Within HISS, AgNi3SbSn2 (space group Cm) (-1.5% biaxial strain parallel to (100)) is found to have a volume of 16.8 Å³/atom. ordered Cd0.4Hg0.2Mg0.4S0.8Se0.2 (space group Imm2) was studied in GGA-PBEsol, where its volume equals 19.7 Å³/atom. As5Ga5In2Sb2 (space group R3m) (under an applied pressure of 2 GPa) was studied in GGA-PBEsol, where its volume equals 25.1 Å³/atom. C2GeNb (space group P3m1) was studied in LDA, where its volume equals 12.7 Å³/atom. Within optB88-vdW, Ge3STe2 (space group Cm) is found to have a volume of 27.3 Å³/atom. Zr3PtNiAgAl3 (space group P-6) was studied in HISS, where its volume equals 17.3 Å³/atom. Within r2SCAN+rVV10, TaNb2WC4 (space group R3m) is found to have a volume of 10.9 Å³/atom. Within r2SCAN+rVV10, WTi3S7Te (space group Pm) is found to have a volume of 20.1 Å³/atom. LiPd2Zn (space group Fm-3m) was studied in r²SCAN, where its volume equals 13.4 Å³/atom. Cs2HfNa2S4 (space group C222) was studied in GGA-PBEsol, where its volume equals 33.1 Å³/atom. Within PET-OMat-S (machine-learned potential), Nb4Ga3Al (space group Pmm2) is found to have a volume of 16.9 Å³/atom. Within HSE06+D3, MgSn2O3 (space group C2/m) (-3% biaxial strain in the (001) plane) is found to have a volume of 15.8 Å³/atom.